DFT results

compound; system; method; remark; lattice parameter along the a axis [Å]; cell length b [Å]; length of lattice vector c [Å]; V per formula unit [Å³]; max. cell-angle deviation from 90° [degrees]
Ba-doped rock-salt CaO (8 Ba replacing Ca in 16 formula units); one SQS supercell relaxed to zero stress, P1 symmetry, pseudocubic a ≤ b ≤ c; PBEsol; not checked against measurements; 5.142; 5.144; 5.209; 34.44; 0.8